r2SCAN gives V4MnRu3 (P4/mmm) an interband imaginary permittivity ε″ at 3 eV of 32 and an interband imaginary permittivity ε″ at 5 eV of 12.
r2SCAN predicts that MgPd2Pt5 (No. 139) has an interband imaginary permittivity ε″ at 3 eV of 12 and an interband imaginary permittivity ε″ at 5 eV of 4.4.
r2SCAN predicts that ScZr4S8 (No. 166) has an interband imaginary permittivity ε″ at 3 eV of 6.1 and an interband imaginary permittivity ε″ at 5 eV of 6.4.
r2SCAN gives MnAgZn6 (No. 123) an interband imaginary permittivity ε″ at 3 eV of 14 and an interband imaginary permittivity ε″ at 5 eV of 5.0.
r2SCAN predicts that Mg3Ag4In2 (No. 164) has an interband imaginary permittivity ε″ at 3 eV of 11 and an interband imaginary permittivity ε″ at 5 eV of 1.6.
r2SCAN predicts that Sr2PdPtN2 (No. 47) has an interband imaginary permittivity ε″ at 0.5 eV of 22, an interband imaginary permittivity ε″ at 0.75 eV of 15, an interband imaginary permittivity ε″ at 1 eV of 4.3, an interband imaginary permittivity ε″ at 1.25 eV of 2.7, an interband imaginary permittivity ε″ at 1.5 eV of 2.8 and an interband imaginary permittivity ε″ at 2 eV of 3.1.
r2SCAN+rVV10 predicts that Y8GeAs3Te3 (No. 166) has an interband imaginary permittivity ε″ at 3 eV of 9.7 and an interband imaginary permittivity ε″ at 5 eV of 8.8.
r2SCAN+rVV10 gives Ta2CSe2 (No. 166) an interband imaginary permittivity ε″ at 0.5 eV of 43, an interband imaginary permittivity ε″ at 0.75 eV of 41, an interband imaginary permittivity ε″ at 1 eV of 26, an interband imaginary permittivity ε″ at 1.25 eV of 12, an interband imaginary permittivity ε″ at 1.5 eV of 7.3 and an interband imaginary permittivity ε″ at 2 eV of 7.5.
r2SCAN gives LuPtAs (No. 194) an interband imaginary permittivity ε″ at 3 eV of 13 and an interband imaginary permittivity ε″ at 5 eV of 8.7.
r2SCAN gives Zr5AlSn3 (P63/mcm) an interband imaginary permittivity ε″ at 0.5 eV of 43, an interband imaginary permittivity ε″ at 0.75 eV of 34, an interband imaginary permittivity ε″ at 1 eV of 23, an interband imaginary permittivity ε″ at 1.25 eV of 19, an interband imaginary permittivity ε″ at 1.5 eV of 22 and an interband imaginary permittivity ε″ at 2 eV of 20.
r2SCAN gives Y5RhS4 (No. 139) an interband imaginary permittivity ε″ at 0.5 eV of 61, an interband imaginary permittivity ε″ at 0.75 eV of 34, an interband imaginary permittivity ε″ at 1 eV of 17, an interband imaginary permittivity ε″ at 1.25 eV of 9.7, an interband imaginary permittivity ε″ at 1.5 eV of 7.6 and an interband imaginary permittivity ε″ at 2 eV of 5.6.
r2SCAN predicts that YIr3Si2 (No. 74) has an interband imaginary permittivity ε″ at 3 eV of 12 and an interband imaginary permittivity ε″ at 5 eV of 8.7.
r2SCAN gives Sr2Pd6GaP (No. 166) an interband imaginary permittivity ε″ at 0.5 eV of 52, an interband imaginary permittivity ε″ at 0.75 eV of 55, an interband imaginary permittivity ε″ at 1 eV of 35, an interband imaginary permittivity ε″ at 1.25 eV of 26, an interband imaginary permittivity ε″ at 1.5 eV of 19 and an interband imaginary permittivity ε″ at 2 eV of 16.
r2SCAN predicts that HfAu3Al (No. 221) has an interband imaginary permittivity ε″ at 3 eV of 9.6 and an interband imaginary permittivity ε″ at 5 eV of 11.
r2SCAN predicts that Zr2Ni2Ga (P4/mbm) has an interband imaginary permittivity ε″ at 3 eV of 19 and an interband imaginary permittivity ε″ at 5 eV of 10.
r2SCAN gives La2Au4Al3Sn (No. 115) an interband imaginary permittivity ε″ at 0.5 eV of 49, an interband imaginary permittivity ε″ at 0.75 eV of 26, an interband imaginary permittivity ε″ at 1 eV of 21, an interband imaginary permittivity ε″ at 1.25 eV of 17, an interband imaginary permittivity ε″ at 1.5 eV of 17 and an interband imaginary permittivity ε″ at 2 eV of 20.
r2SCAN gives BaSrRu2Ge2 (P4mm) an interband imaginary permittivity ε″ at 3 eV of 9.3 and an interband imaginary permittivity ε″ at 5 eV of 8.0.
r2SCAN gives SrScMg2In4 (No. 166) an interband imaginary permittivity ε″ at 3 eV of 15 and an interband imaginary permittivity ε″ at 5 eV of 4.6.
r2SCAN gives BiSc6S4 (No. 63) an interband imaginary permittivity ε″ at 0.5 eV of 78, an interband imaginary permittivity ε″ at 0.75 eV of 50, an interband imaginary permittivity ε″ at 1 eV of 31, an interband imaginary permittivity ε″ at 1.25 eV of 26, an interband imaginary permittivity ε″ at 1.5 eV of 21 and an interband imaginary permittivity ε″ at 2 eV of 8.2.
r2SCAN predicts that SrPt2Ge2 (No. 139) has an interband imaginary permittivity ε″ at 0.5 eV of 59, an interband imaginary permittivity ε″ at 0.75 eV of 37, an interband imaginary permittivity ε″ at 1 eV of 25, an interband imaginary permittivity ε″ at 1.25 eV of 23, an interband imaginary permittivity ε″ at 1.5 eV of 19 and an interband imaginary permittivity ε″ at 2 eV of 8.7.
r2SCAN+rVV10 gives Ba2Au3GaSb4 (No. 115) an interband imaginary permittivity ε″ at 3 eV of 15 and an interband imaginary permittivity ε″ at 5 eV of 6.6.
r2SCAN gives BaMg6Sn4 (No. 187) an interband imaginary permittivity ε″ at 0.5 eV of 24, an interband imaginary permittivity ε″ at 0.75 eV of 36, an interband imaginary permittivity ε″ at 1 eV of 26, an interband imaginary permittivity ε″ at 1.25 eV of 18, an interband imaginary permittivity ε″ at 1.5 eV of 15 and an interband imaginary permittivity ε″ at 2 eV of 27.
r2SCAN+rVV10 predicts that Ba4AsI2Cl (No. 10) has an interband imaginary permittivity ε″ at 0.5 eV of 13, an interband imaginary permittivity ε″ at 0.75 eV of 6.7, an interband imaginary permittivity ε″ at 1 eV of 2.6, an interband imaginary permittivity ε″ at 1.25 eV of 1.4, an interband imaginary permittivity ε″ at 1.5 eV of 0.87 and an interband imaginary permittivity ε″ at 2 eV of 0.69.
r2SCAN predicts that SrAu2Sn2 (No. 139) has an interband imaginary permittivity ε″ at 3 eV of 13 and an interband imaginary permittivity ε″ at 5 eV of 5.5.
r2SCAN+rVV10 gives Sn4SbTe2S (No. 10) an interband imaginary permittivity ε″ at 0.5 eV of 22, an interband imaginary permittivity ε″ at 0.75 eV of 13, an interband imaginary permittivity ε″ at 1 eV of 22, an interband imaginary permittivity ε″ at 1.25 eV of 47, an interband imaginary permittivity ε″ at 1.5 eV of 56 and an interband imaginary permittivity ε″ at 2 eV of 42.
r2SCAN predicts that Ti6Ta2Mo (No. 147) has an interband imaginary permittivity ε″ at 0.5 eV of 73, an interband imaginary permittivity ε″ at 0.75 eV of 59, an interband imaginary permittivity ε″ at 1 eV of 57, an interband imaginary permittivity ε″ at 1.25 eV of 49, an interband imaginary permittivity ε″ at 1.5 eV of 43 and an interband imaginary permittivity ε″ at 2 eV of 28.
r2SCAN predicts that V6RhAl (No. 200) has an interband imaginary permittivity ε″ at 3 eV of 19 and an interband imaginary permittivity ε″ at 5 eV of 9.8.
r2SCAN gives PdCu5Zn4 (No. 12) an interband imaginary permittivity ε″ at 3 eV of 8.9 and an interband imaginary permittivity ε″ at 5 eV of 6.0.
r2SCAN predicts that LaCoP (No. 194) has an interband imaginary permittivity ε″ at 0.5 eV of 74, an interband imaginary permittivity ε″ at 0.75 eV of 33, an interband imaginary permittivity ε″ at 1 eV of 31, an interband imaginary permittivity ε″ at 1.25 eV of 21, an interband imaginary permittivity ε″ at 1.5 eV of 18 and an interband imaginary permittivity ε″ at 2 eV of 9.6.
r2SCAN gives GdFe2Si2 (No. 139) an interband imaginary permittivity ε″ at 0.5 eV of 31, an interband imaginary permittivity ε″ at 0.75 eV of 33, an interband imaginary permittivity ε″ at 1 eV of 23, an interband imaginary permittivity ε″ at 1.25 eV of 19, an interband imaginary permittivity ε″ at 1.5 eV of 18 and an interband imaginary permittivity ε″ at 2 eV of 16.
r2SCAN gives Y5ZrPt6 (No. 71) an interband imaginary permittivity ε″ at 3 eV of 5.8 and an interband imaginary permittivity ε″ at 5 eV of 14.
r2SCAN predicts that beta-Sr2GeN2 has an interband imaginary permittivity ε″ at 0.5 eV of 17, an interband imaginary permittivity ε″ at 0.75 eV of 6.0, an interband imaginary permittivity ε″ at 1 eV of 2.0, an interband imaginary permittivity ε″ at 1.25 eV of 0.71, an interband imaginary permittivity ε″ at 1.5 eV of 0.85 and an interband imaginary permittivity ε″ at 2 eV of 1.9.